{"compound": "FrAm(SO4)2", "space_group": "P-1", "method": "r²SCAN shifted to the HSE06 gap", "long-wavelength refractive index": 1.56, "electronic part of the relative permittivity (εel)": 2.45, "RI at 589 nm": 1.58, "zero-frequency electronic birefringence Δn(0)": 0.015, "Δn(589 nm)": 0.014, "Abbe number": 59}
{"compound": "Pb₂CdPtO₆", "space_group": "No. 65", "method": "DFT (r2SCAN)", "number of electrons in occupied 6s states per Pb atom": 1.1, "mean energy of the filled lead 6s states measured from the Fermi level [eV]": -8.07, "number of electrons in occupied 6p states per Pb atom": 0.9, "mean energy of the filled lead 6p states measured from the Fermi level [eV]": -4.77, "number of electrons in occupied 4d states per Cd atom": 9.9, "mean energy of the filled cadmium 4d states measured from the Fermi level [eV]": -7.56}
{"compound": "MnAs₂O₄", "space_group": "No. 135", "method": "r²SCAN+U", "CBM effective mass [m_0]": 1.10}
{"compound": "Na₄PbGe₂S₆", "space_group": "No. 5", "method": "r²SCAN shifted to the HSE06 gap+SOC", "refractive index at 589 nm normal to the ab plane": 2.45, "RI at 589 nm (along b)": 2.52, "refractive index along the a axis at 589 nm": 2.52}
{"compound": "Ca₂Pd₃AlSi₄", "space_group": "No. 115", "method": "DFT (r2SCAN)", "plasma energy ħω_p [eV]": 5.10, "vF,rms [×10⁵ m/s]": 7.09, "bulk resistivity × electron mean free path [×10⁻¹⁶ Ω m²]": 13.9, "smallest principal plasma frequency [eV]": 3.82, "maximum plasma frequency [eV]": 5.63, "resistivity × MFP along the best axis [×10⁻¹⁶ Ω m²]": 11.7}
{"compound": "Sr₂Pt₄Zn₃Sb", "space_group": "No. 115", "method": "DFT (r2SCAN)", "number of electrons in occupied 5d states per Pt atom": 9.3, "mean energy of the filled platinum 5d states measured from the Fermi level [eV]": -3.16, "number of electrons in occupied 3d states per Zn atom": 10, "mean energy of the filled zinc 3d states measured from the Fermi level [eV]": -7.18, "number of electrons in occupied 5s states per Sb atom": 1.7, "mean energy of the filled antimony 5s states measured from the Fermi level [eV]": -10.04}
{"compound": "Nb₂MoO₆", "space_group": "No. 12", "method": "r²SCAN+U", "shear modulus G [GPa]": 97.5, "E-modulus [GPa]": 254, "Poisson's ratio": 0.30, "D_calc [g/cm³]": 6.39, "bulk modulus of elasticity [GPa]": 206, "universal anisotropy factor AU": 1.5}
{"compound": "K4CeDy3S8", "space_group": "R-3m", "method": "r²SCAN+rVV10 shifted to the HSE06 gap", "n(E ⊥ c) at 589 nm": 2.09, "real part of the refractive index for E ∥ c at 589 nm": 1.99}
{"compound": "Ta₅Al₃", "space_group": "No. 12", "method": "DFT (r2SCAN)", "CIELAB lightness": 78, "CIELAB a*": 1, "b* coordinate in CIELAB colour space": 0.00, "C*ab": 1}
{"compound": "BaSrMo2O6", "space_group": "I4/mmm", "method": "r²SCAN+U", "number of electrons in occupied 5p states per Ba atom": 5.9, "mean energy of the filled barium 5p states measured from the Fermi level [eV]": -12.37, "number of electrons in occupied 4d states per Mo atom": 3.8, "mean energy of the filled molybdenum 4d states measured from the Fermi level [eV]": -4.31, "number of electrons in occupied 2p states per O atom": 5.0, "mean energy of the filled oxygen 2p states measured from the Fermi level [eV]": -4.40}
{"compound": "C₈H₆O₄", "space_group": "No. 2", "method": "r²SCAN+rVV10 shifted to the HSE06 gap", "direct absorption onset at α = 1 μm⁻¹ [eV]": 3.69, "theoretical E_onset − Eg [eV]": 0.09, "direct absorption onset at α = 10 μm⁻¹ [eV]": 3.69, "direct absorption coefficient at 589 nm [per μm]": 0.00, "ideal solar cell efficiency for a 0.5 μm thick absorber with direct absorption only [%]": 0.6}
{"compound": "B20 RuGe", "method": "DFT (r2SCAN)", "Ge NQCC (absolute value) [MHz]": 41.4, "highest-frequency Ge NQR line [MHz]": 6.90}